Calculated properties

GGA-PBEsol run on Pt₃HfSc₂ in Immm, no. 71 finished: bulk elastic modulus = 155 GPa
GGA-PBEsol run on GaNb₂C MAX phase in P6₃/mmc, no. 194, -1.5% biaxial strain in the (0001) plane finished: cell volume per atom = 14.0 Å³ per atom